DFT results

Mn_Ti in anatase (O2Ti) (charge -1, spin 2, about D2d symmetry, nucleus: O with 1 Mn at 1.90 Å and 2 Ti at 1.95 Å, 1.9 Å from the atom with the most spin, mean of 2 alike) was studied in PBEsol on HSE06 geometries, where its ¹⁷O isotropic hyperfine coupling constant equals -1.09 MHz, its electron–nuclear dipolar coupling constant T for ¹⁷O (A∥ = A_iso + 2T) equals 1.97 MHz, its CQ(¹⁷O) equals 2.11 MHz and its spin-up minus spin-down electron count in the atom's Voronoi cell equals 0.019 electrons.